First-principles data

decomposition of surface-bound CNH to surface-bound CN and hydrogen adatom on Mo(321)
functional: rev-vdW-DF2
remark: not checked against measurements
ΔE of reaction with adsorbates at infinite separation: -0.81 eV

CH3C(C)CHC(C)CH3(a) → CH3C(C)CHCCH3(a) + C(a) on the ruthenium (0001) surface
functional: rev-vdW-DF2
remark: not checked against measurements
ΔE of reaction with adsorbates at infinite separation: 0.48 eV

α-cristobalite SiO2(101) surface with a single-silanol density of 4.9 nm⁻², reaction O-SiCl3* + NH3 → O-SiCl2(NH2)* + HCl (co-reactant's ligand exchange; following O-H* + SiCl4 → O-SiCl3* + HCl; the grafted Si is bonded to one O of the surface), slab model with a 1.63 nm² lateral cell
functional: ωB97M-V//r2SCAN+rVV10 with a CCSD(T) cluster correction
remark: not checked against measurements
reaction energy ΔE, separated reactants → separated products: 0.04 eV
energy change from separated reactants to products still adsorbed on the surface: -0.43 eV
desorption energy E_des (gaseous product): 0.46 eV